Calculated properties

rSCAN predicts that Al$_3$Ga$_2$P$_2$As$_3$ (space group R3m) (keeping the In$_2$Al$_3$P$_2$As$_3$ lattice) has a theoretical smallest direct gap of 1.200 eV.
HSE06 predicts that Ca₆SSe₄Te (space group No. 12) has a theoretical smallest direct gap of 3.478 eV.